First-principles data

[PBEsol] tetragonal Fe₅PtNi₂ (I4/mmm): unit cell dimension a = 3.567 angstrom, unit-cell parameter c = 14.62 angstrom, crystallographic density Dx = 10.56 g/cm^3, average nearest-neighbour interatomic distance = 2.490 angstrom
[PET-OMat-S (machine-learned potential)] Fe2CoAlC (P4/mmm): lowest optical phonon frequency at Γ (imaginary shown as negative) = 168.2 cm^-1
[PET-OMAD-S (machine-learned potential)] rhombohedral B₂PSb (R3m): mean atomic volume = 14.6 Å3/atom
[LDA] orthorhombic NbWB₂ (Amm2): DOS within ~0.2 eV of EF = 0.373 states/eV per atom
[r²SCAN+D4+SOC] Fr3CuAg2Bi2 (C2/m), on the lattice of Fr3CuAg2Sb2: calculated band gap = 1.05 eV
[r2SCAN] orthorhombic IrIn₂ (Fddd), -3% (001) biaxial strain: unit cell dimension a = 5.199 angstrom, lattice constant b = 9.599 angstrom, unit-cell parameter c = 18.52 angstrom, crystallographic density Dx = 12.13 g/cm^3, average nearest-neighbour interatomic distance = 2.715 angstrom, shortest bond length from In to its first coordination sphere = 2.697 angstrom
[SevenNet-l3i5 (machine-learned potential)] tetragonal Ta₂Ni₂AlIn (P4̄m2): elastic tensor component C44 = 1.24 GPa, VRH Poisson's ratio = 0.447, speed of sound (longitudinal, polycrystalline) = 3.840 km/s, isotropic aggregate VS = 1.186 km/s, Debye temperature derived from elastic moduli = 157.0 K
[PBEsol+SOC] hexagonal TiMnAs (P6̄2m) (remark: doubtful: the run may have ended in a false, metastable or unconverged electronic or spin state): total magnetic moment per atom = 0.16 μB per atom
[PBEsol] Mn2Cu9Sb (P4/mmm): DOS within ~0.4 eV of EF = 0.519 states/eV per atom, electron spin polarization in an energy window around EF = -43.79 %, largest atomic spin magnetic moment = 3.580 μB
[PET-OMAD-S (machine-learned potential)] Hf5W4 (I4/mmm): elastic tensor component C44 = 47.40 GPa, VRH Poisson's ratio = 0.348, speed of sound (longitudinal, polycrystalline) = 3.542 km/s, isotropic aggregate VS = 1.712 km/s, Debye temperature derived from elastic moduli = 216.2 K
[LDA] C5H4N2O3Te2 (P-1): mean atomic volume = 12.5 Å3/atom
[r2SCAN] Ti4CoNi3Si4 (Pm), -4.5% uniaxial strain along [010]: mean atomic volume = 12.7 Å3/atom